Computed values

[HSE06-D3(BJ)//r2SCAN+rVV10] w-CoO(0001) with a bridging OH density of 5.7 × 10¹⁴ cm⁻² (Co native oxide model), reaction OH* + aniline → NHPh* + H2O, slab cell with a surface area of 1.40 nm² (remark: r2SCAN+rVV10 missed its lab check on barriers): saddle-point energy relative to the isolated reactants = -0.84 eV
[HSE06-D3(BJ)//r2SCAN+rVV10] a-SiO2 with a surface OH coverage of 4.1 per nm², reaction [C2F3O2]* + HfCl4 → Cl* + [C2F3O2]HfCl3 at a full inhibitor layer of CF3COOH (bound by CF3COOH + OH* → C2O2F3* + H2O; 3.4 per nm²), slab cell with a surface area of 1.45 nm² (remark: not checked against measurements; an unconfirmed saddle; one patch of a glass that a learned potential made; the slab has a lower form): saddle-point energy relative to the isolated reactants = 0.70 eV, activation barrier from the adsorbed state = 1.35 eV
[r2SCAN+rVV10] bare Cu(111), reaction RuO4 → RuO3* + O* at a full inhibitor layer of (dimethylamino)dimethyl(octyl)silane (bound by SiMe2(nOct)(NMe2) → SiC12H28N* + ½ H2; 1.3 per nm²), less one molecule per cell,, 1.48 nm² cell (remark: not checked against measurements): saddle-point energy relative to the isolated reactants = -3.16 eV, activation barrier from the adsorbed state = 0.76 eV, inhibitor-induced shift in transition-state energy (inhibited minus uninhibited surface, each at its best site) = -0.35 eV, ΔE, separated reactants → adsorbed products = -3.43 eV
[r2SCAN+rVV10] amorphous HfO2 with 6.7 OH per nm², reaction O-H* + Hf(NO3)4 → O-Hf(NO3)3* + HNO3, 1.19 nm² cell (remark: this method missed its lab check on barriers; one patch of a glass that a learned potential made): saddle-point energy relative to the isolated reactants = -1.57 eV